First-principles data

[r2SCAN+rVV10] pristine (010) facet of β-phase Ga2O3, surface Ga atom (bonded to H and 3 O; level with the adsorbate-free surface's top heavy atom) beside reacted SiH(NMe2)3 (split into C4H12N2Si (on Ga and O), H (on Ga) and C2H6N (on Ga)), adsorbate coverage of 0.73 per nm² (remark: the surface is metastable, as it has a lower form; other products may be lower): r(Ga-H) = 1.54 Å, smallest bonded Ga–O distance = 1.78 Å, maximum Ga–O bond length = 1.94 Å
[HSE06 on r2SCAN geometries] amorphous InGaO_x (In/Ga = 1/2), O atom (bonded to 1 In and 2 Ga at 1.85 to 2.13 Å), pristine, quenched model 6 (remark: such values missed their lab check; a learned potential made the glass): oxygen-17 quadrupolar coupling C_Q = 5.01 MHz
[HSE06 on r2SCAN geometries] amorphous Ga-Zn oxide (Ga:Zn = 1:2), O atom (bonded to 1 Ga and 2 Zn; 2.67 Å from the defect) at an O vacancy (charge +2; the missing O was bonded to 1 Ga and 2 Zn; nearest metals Zn at 2.3 Å, Zn at 2.6 Å, Ga at 2.9 Å, Zn at 3.1 Å and Zn at 3.1 Å) (remark: such values missed their lab check; a learned potential made the glass): oxygen-17 quadrupolar coupling C_Q = -4.65 MHz
[rev-vdW-DF2] a 6-atom Au cluster on bare rutile TiO2(110), lowest form found, unreacted with the surface (remark: the same calculation in r2SCAN+rVV10 missed its lab check; depends on the slab's thickness): energy released per atom when isolated adatoms aggregate into the cluster (positive if exothermic) = 1.51 eV, single-atom removal energy, referenced to an isolated adatom on the surface = 1.68 eV, energy per atom relative to the bulk metal = 1.10 eV, E_b = (E_slab + n E_atom − E_cluster/slab)/n = 2.27 eV, binding energy relative to separate adsorbed clusters of 4 and 2 atoms (positive if bound) = 0.80 eV, binding energy relative to separate adsorbed clusters of 3 and 3 atoms (positive if bound) = 1.40 eV
[LAK on r2SCAN geometries] amorphous InZnO_x (In/Zn = 2/1), O atom (bonded to 4 In; 2.87 Å from the defect) at an O vacancy (charge +2; the missing O was bonded to 3 In; nearest metals In at 2.3 Å, In at 2.7 Å, In at 2.8 Å, Zn at 2.9 Å and Zn at 3.0 Å) (remark: such values missed their lab check; a learned potential made the glass; includes a lasting rearrangement of the glass): oxygen-17 quadrupolar coupling C_Q = -3.53 MHz
[r2SCAN+rVV10] hydrogenated amorphous carbon (a-C:H, 36 at.% H, C96H54 cell), reaction C=C + NH3 → C(NH2)-CH of one molecule with one C=C bond, at one 1.32 Å bond picked as typical, with the attacked C bonded to 3 C, and the double bond's other C to 3 C at angles of 116° and 126° to the bond, with the molecule beside it, before it reacts (remark: the glass is a bond-switching model): partial charge of the attacked carbon from Bader analysis = 0.10 e, QTAIM charge of the other C of the double bond = -0.22 e, QTAIM charge of the molecule's N atom = -1.20 e, transferred-H Bader charge = 0.42 e
[PBEsol on r2SCAN geometries] β-Si3N4(0001) with 6.0 F and 6.0 NH per nm², recoil ejection of H from the surface, kick 25° from the outward normal at a random open azimuth to the H atom, which has 1 H-N bond to the surface and lies 0.45 Å below the highest atom, 1.50 nm² cell at 0 K (remark: not checked against measurements): energy to remove a neutral H atom to infinity without relaxation = 5.14 eV
[ωB97M-V//ωB97X-D3(BJ)] gaseous WCl5(py), name: pentachloro(pyridine)tungsten: proportion of W 5d character in the extra electron's orbital in the optimised anion structure = 66 %, proportion of Cl 3p character in the extra electron's orbital in the optimised anion structure = 26 %, proportion of C 2p character in the extra electron's orbital in the optimised anion structure = 5 %, rms radius of the anion orbital holding the extra electron after geometry relaxation = 1.9 Å